Simulation summary

At the r²SCAN level, the As-H pair (As on Si's site and interstitial H) in NiSi (#62) (MnP structure type, 96 lattice sites, pair separation 3.39 Å, no common host nearest neighbours, H with 3 Ni and 2 Si nearest neighbours) shows a change in relaxation volume upon pair formation of 0.1 Å^3, a maximum host-atom displacement of 0.15 angstrom, a Bader charge on As of -0.12 e, a closest As-Ni contact of 2.29 angstrom, an off-centre shift of arsenic relative to its lattice site of 0.02 angstrom and a Bader charge on H of -0.28 e.
At the r²SCAN level, the O-P pair (interstitial O and P on Ru's site) in Ru (#194) (96-site cell, 1.66 Å separation, no common host neighbours, O with 3 Ru neighbours) shows a change in relaxation volume upon pair formation of -2.8 Å^3, a maximum host-atom displacement of 0.11 angstrom, a Bader charge on O of -1.27 e, a closest O-Ru contact of 2.04 angstrom, a Bader charge on P of 0.55 e and a closest P-Ru contact of 2.27 angstrom.
According to r²SCAN, the Rh-F pair (Rh on Cu's site and F on Cu's site) in Cu (Fm-3m) (108-site supercell, 2.97 Å apart, on lattice sites 2.53 Å apart, sharing no host neighbours) has a change in relaxation volume upon pair formation of 0.2 Å^3, a maximum host-atom displacement of 0.09 angstrom, a Bader charge on Rh of -0.38 e, a closest Rh-Cu contact of 2.55 angstrom, an off-centre shift of rhodium relative to its lattice site of 0.04 angstrom and a Bader charge on F of -0.75 e.
At the r²SCAN level, the W-O pair (W on Al's site and interstitial O) in CuAl2 (#140) (θ phase, supercell of 96 sites, pair separation 3.59 Å, 1 common host neighbour, O coordinated by 4 Al) shows a change in relaxation volume upon pair formation of 0.7 Å^3, a maximum host-atom displacement of 0.41 angstrom, a closest W-Al contact of 2.53 angstrom, an off-centre shift of tungsten relative to its lattice site of 0.51 angstrom and a closest O-Al contact of 1.91 angstrom.
According to r²SCAN, the Cl-S pair (Cl on Mo's site and S on Mo's site) in Mo (Im-3m) (108-site supercell, 4.49 Å apart, on lattice sites 4.46 Å apart, sharing 1 host neighbour) has a change in relaxation volume upon pair formation of -0.1 Å^3, a maximum host-atom displacement of 0.07 angstrom, a Bader charge on Cl of -0.79 e, a closest Cl-Mo contact of 2.50 angstrom, an off-centre shift of chlorine relative to its lattice site of 0.46 angstrom and a Bader charge on S of -1.03 e.
At the r²SCAN level, the Mn-O pair (Mn on Al's site and interstitial O) in RuAl (#221) (CsCl structure type, 108 lattice sites, pair separation 4.50 Å, no common host nearest neighbours, O with 2 Al and 3 Ru nearest neighbours) shows a change in relaxation volume upon pair formation of -0.1 Å^3, a maximum host-atom displacement of 0.32 angstrom, a Bader charge on Mn of 0.71 e, a closest Mn-Ru contact of 2.55 angstrom, an off-centre shift of manganese relative to its lattice site of 0.02 angstrom and a Bader charge on O of -1.42 e.